Calculations on ordered SnSe$_{0.5}$S$_{0.25}$Te$_{0.25}$ in Cmmm with PBEsol yield a bulk modulus of 54 GPa.

With SevenNet-0+D3(BJ) (machine-learned potential), we obtain for Hf1 O4 Sn1 in I$\bar{4}$m2 a volume of 14.1 Å³/atom.

With r2SCAN, we obtain for Ni1 Ta1 in P4/mmm (fixed TaPd cell) a mean distance to the nearest neighbour of 2.798 Å and a mean distance from the Ni site to its 12 nearest neighbours of 2.832 Å.

With SCAN+rVV10, we obtain for Pd4 Sn1 in P2/m a volume of 17.1 Å³/atom.

With PET-OMAD-S (machine-learned potential), we obtain for Mg1 Rh5 in R32 (at a pressure of 6 GPa) a lowest optical phonon at the zone centre (negative if imaginary) of 126.8 cm⁻¹.

Calculations on N1 Sc6 Sn2 in P$\bar{3}$m1 with BLYP yield a density of states within about 0.2 eV of the Fermi level of 1.388 states/eV per atom.

With r²SCAN+D3(BJ), we obtain for RbGaPH in P63mc a mean electron effective mass of 0.16 m_e.

Calculations on MgYZn2Hg in I-4m2 with HSE06 yield a volume of 20.8 Å³/atom.

Calculations on Ga2 La1 Y1 in P4/mmm with LDA yield a calculated band gap of 0.00 eV.

Calculations on Au3 Pt2 in R$\bar{3}$m ((0001) in-plane biaxial strain of -2%) with PBEsol (remark: without LO-TO splitting) yield a highest zone-center phonon frequency of 162 cm-1.

Calculations on Cl4 In2 Rb1 Tl1 in P2/m ((010) in-plane biaxial strain of +2.4%) with PBEsol yield a lowest optical phonon at the zone centre (negative if imaginary) of -50.61 cm⁻¹, a mean electronic relative permittivity of 4.205 and a long-wavelength refractive index (mean over directions) of 2.051.

When O2 Sn1 (tetragonal, P42/mnm) is measured, the band gap is 3.6 eV. With r2SCAN, we obtain for O2 Sn1 in C2/m a calculated band gap of 2.44 eV.

With EAM (force field), we obtain for Al1 Cu1 Pt1 Ta1 in F$\bar{4}$3m a lowest optical phonon at the zone centre (negative if imaginary) of 111.1 cm⁻¹.

With PET-MAD-S 1.6 (machine-learned potential), we obtain for La2Sc2Ge2N in I4/mmm a formation energy of -1.36 eV/atom.

With PBEsol, we obtain for In3AlSbP3 in Pmm2 (on the lattice of In3AlAsP3) a lowest optical phonon at the zone centre (negative if imaginary) of 52.53 cm⁻¹.

With PBEsol, we obtain for Na3Hg2In3Te8 in P-4 a volume of 36.9 Å³/atom.

With MACE-MPA-0+D3(BJ) (machine-learned potential), we obtain for Ga1 Li1 O6 Si2 in C222 a lowest optical phonon at the zone centre (negative if imaginary) of -54.01 cm⁻¹.

With PBEsol, we obtain for Pt1 Si1 in C2/m an electron-phonon coupling constant λ of 0.449 and an electrons' mean free path at 300 K of 12.54 nm.

With r2SCAN, we obtain for GaAl2B2N5 in R3m a hole mass (harmonic mean over directions) of 0.830 m_e.

Calculations on Cd2HgMgS4 in Pmm2 with r²SCAN0+SOC yield a calculated smallest direct gap of 2.907 eV.

Calculations on TiV3 in P4/mmm with r2SCAN yield a density of states within about 0.2 eV of the Fermi level of 1.901 states/eV per atom, a mean Fermi velocity of 3.203 10⁵ m/s, a Drude plasma energy (mean over directions) of 7.279 eV, a Drude plasma energy (in the basal plane) of 7.202 eV, a Drude plasma energy (along c) of 7.431 eV and a resistivity times mean free path, ρλ (mean over directions) of 3.795 10⁻¹⁶ Ω m².

With PET-OMAD-S+D3(BJ) (machine-learned potential), we obtain for ordered Mg$_{0.25}$Hg$_{0.375}$Zn$_{0.375}$Te in P3m1 (remark: without LO-TO splitting) a highest zone-center phonon frequency of 287 cm-1.

With WC, we obtain for Sr2LaNbO6 in C2/m (remark: doubtful: it includes the strain energy of another functional's geometry) a formation energy of -3.09 eV/atom.

Calculations on Ag1 Mg1 Y2 in P4mm with r2SCAN yield a resistivity times mean free path, ρλ (in the basal plane) of 10.83 10⁻¹⁶ Ω m² and a resistivity times mean free path, ρλ (along c) of 16.15 10⁻¹⁶ Ω m².